First-principles data

At the DFT (r2SCAN) level, the Ta3Os(310) surface (Pm-3n) shows a surface energy of 3.24 J/m2.
According to DFT (r2SCAN), the Ti5Pb3(001) surface (Cmcm) has a surface energy of 1.00 J/m2.
According to DFT (r2SCAN), the Zn2Ga2O5(150) surface (Imm2) has a surface energy of 0.88 J/m2.
At the DFT (r2SCAN) level, the Na2Cd3SnO6(11-24) surface (P3112) shows a surface energy of 0.74 J/m2.
According to DFT (PBEsol), the LaSiN2H(100) surface (Pca21) has a surface energy of 1.35 J/m2.
According to DFT (r2SCAN), the MgAl2GeN4(102) surface (I-42m) has a surface energy of 2.26 J/m2.
At the DFT (r2SCAN) level, the Sr2Tl(11-20) surface (P-62m) shows a surface energy of 0.47 J/m2.
According to DFT (r2SCAN), the BeNb2O4(0001) surface (P63/mmc) has a surface energy of 1.00 J/m2.
At the DFT (PBEsol) level, the CaLaAg2O4(101) surface (P4/mmm) (remark: perhaps lowered by a distortion) shows a surface energy of 0.47 J/m2.
At the r2SCAN+U level, the (11-22) surface of LiCr(TeO3)2 (P3) (remark: may be polar) shows a surface energy of 0.77 J/m2.
According to DFT (r2SCAN), the pyrite-type PbO2(100) surface has a surface energy of 1.07 J/m2.
According to r2SCAN+rVV10, the CsHg2Cl5(010) surface (P21/m) has a surface energy of 0.17 J/m2.
At the DFT (r2SCAN) level, the In2SeS(01-18) surface (R3m) (remark: may be polar) shows a surface energy of 0.43 J/m2.
At the DFT (r2SCAN) level, the Ta2MoN3(10-10) surface (P-62m) shows a surface energy of 2.60 J/m2.
According to DFT (r2SCAN), the (001) surface of NaScTi15O32 (Pmm2) has a surface energy of 0.07 J/m2.
According to DFT (r2SCAN), the CdGaAlSiAs4(100) surface (I-4) has a surface energy of 0.91 J/m2.
According to DFT (r2SCAN), the ScSbO4(101) surface (P21212) has a surface energy of 1.64 J/m2.
According to r2SCAN+rVV10, a (301)-oriented surface of (C2H6)(CH4)(HCl)2(PCl2F) (P-1) has a surface energy of 0.08 J/m2.
At the DFT (r2SCAN) level, the CaWO4(100) surface (I41/amd) shows a surface energy of 0.42 J/m2.
According to DFT (r2SCAN), the TaCu3Po4(110) surface (Fmm2) has a surface energy of 0.42 J/m2.
According to DFT (r2SCAN), the (101) surface of NaMgBrCl2 (Pnma) has a surface energy of 0.27 J/m2.
According to DFT (r2SCAN), the BaGa2SnO6(10-1) surface (C2/m) has a surface energy of 0.86 J/m2.
According to DFT (r2SCAN), the Cr3Ga(100) surface (Fm-3m) has a surface energy of 1.92 J/m2.
According to DFT (r2SCAN), the BaSr5O6(131) surface (C2/m) has a surface energy of 0.56 J/m2.
According to DFT (r2SCAN), the ErPdHg(30-32) surface (P-62m) has a surface energy of 1.10 J/m2.
According to r2SCAN+rVV10, the Cs2Te2S(11-1) surface (P21) has a surface energy of 0.25 J/m2.
According to DFT (r2SCAN), the (210) surface of AgO2 (P42/mnm) has a surface energy of 0.59 J/m2.
At the DFT (r2SCAN) level, the Co3Be4B2(0001) surface (P-62m) (spin-restricted) shows a surface energy of 2.20 J/m2.
At the DFT (r2SCAN) level, the Rb2Ag5Au5(110) surface (Pmmm) shows a surface energy of 0.68 J/m2.
According to DFT (r2SCAN), the Lu2ZrN3(10-13) surface (P-3m1) has a surface energy of 1.81 J/m2.
At the r2SCAN+rVV10 level, the NaVO3(31-2) surface (Cc) shows a surface energy of 0.68 J/m2.
According to DFT (r2SCAN), the Mo2Ga2C(10-11) surface (P63/mmc) has a surface energy of 1.75 J/m2.